Calculated properties

HSE gives Pb_In in Ag2InAlTe4 in I-4 (site fraction 1/5) a computed widest gap near the Fermi level of 0.751 eV, a net spin moment of the cell of 1 μB and a largest spin moment on one atom of 0.144 μB.

HSE predicts that Pb substituting for In (site 2 of 2) in Y3Sc2In2N7 in Imm2 (1 in 4) has a computed widest gap near the Fermi level of 1.467 eV and a computed gap between filled and empty levels of 0.000 eV.

In the lab, CdSiP2 (I-42d) shows a band gap of 2.2 eV. PBEsol0 predicts that chalcopyrite cadmium silicon phosphide has a computed widest gap near the Fermi level of 2.584 eV and a computed gap between filled and empty levels of 2.584 eV.

As measured, LiBi4Nb3O14 (C2/c) has a band gap of 3.0 eV. HSE gives LiBi4Nb3O14 in C2/c a computed widest gap near the Fermi level of 4.095 eV and a computed gap between filled and empty levels of 4.095 eV.